Simulation summary

SrMgCoP2O8 (P-1) | DFT-HSE06 | calculated band gap 4.8 eV
SrPdCu2Ga (Imm2) | DFT-r2SCAN | electron occupation of the 4p subshell per gallium atom 2.7 | DOS-weighted average of E − E_F over occupied Ga 4p states -2.60 eV
C7H3N2O6Rb (C2/c) | r2SCAN+rVV10 (remark: elastically unstable) | single-crystal elastic constant C44 0.6 GPa | single-crystal elastic constant C55 6.3 GPa | single-crystal elastic constant C66 0.8 GPa | single-crystal elastic constant C15 -1.3 GPa | single-crystal elastic constant C25 -1.5 GPa | single-crystal elastic constant C35 -6.1 GPa
Os3Pa2Si (R-3m) | DFT-r2SCAN | unscreened Drude plasma energy 3.06 eV | unscreened plasma energy (minimum over polarisation directions) 2.58 eV | lowest plasmon frequency 17.57 eV | opaque-surface solar absorptance α_sol 37 % | VLT (10 nm film) 13 % | width of the hyperbolic frequency range 0.00 eV